trigonal BaTaNbS6 (space group P3); r2SCAN+rVV10; single-axis rms displacement u_rms (Ba, 298 K) 0.146 Å; single-axis rms displacement u_rms (Ta, 298 K) 0.124 Å; single-axis rms displacement u_rms (Nb, 298 K) 0.113 Å; single-axis rms displacement u_rms (S, 298 K) 0.133 Å
Sc2WO6 (space group P42/mnm), interstitial W; r2SCAN with HSE06 band edges (remark: further charges may be stable); E_ZPL (hole capture, initial charge +4) 2.20 eV
orthorhombic Mg2AsN3 (space group Cmc21), native N interstitial; r2SCAN with HSE06 band edges (remark: further charges may be stable); (3+/2+) level relative to the valence band maximum 0.32 eV
brunogeierite (Fe2GeO4), on the r2SCAN+U structure; CAM-B3LYP; calculated minimum direct energy gap 5.63 eV [experiment: optical gap 2.3 eV (spinel, single crystal, approximate, optical absorption edge)]
tetragonal Ti5AuGa2 (space group I4/mcm), gold-197 Mössbauer spectra; r2SCAN meta-GGA; Au quadrupole splitting 0.71 mm/s; EFG Vzz (Au) 6.59 ×10²¹ V/m²; gold electric field gradient (EFG) asymmetry parameter 0.37
rhombohedral Ca2NpIr3 (space group R-3m); r2SCAN meta-GGA; unsigned quadrupole coupling constant (QCC) of Ir 1030 MHz; highest nuclear quadrupole resonance frequency of iridium 515 MHz
orthorhombic IrGe2 (space group Cmce); r2SCAN meta-GGA; EFG Vzz (Ir) -3.55 ×10²¹ V/m²; iridium electric field gradient (EFG) asymmetry parameter 0.09; unsigned quadrupole coupling constant (QCC) of Ir 70.1 MHz; highest nuclear quadrupole resonance frequency of iridium 35.1 MHz
cubic HfV2O7 (space group Pa-3), vacant O site, site 24d at 0.06 0.7 0.41; HSE06 hybrid DFT (remark: further charges may be stable); (2+/+) level relative to the valence band maximum 3.06 eV; (2+/+) level's depth below the conduction band minimum 1.08 eV; (+/0) level relative to the valence band maximum 3.39 eV; (+/0) level's depth below the conduction band minimum 0.75 eV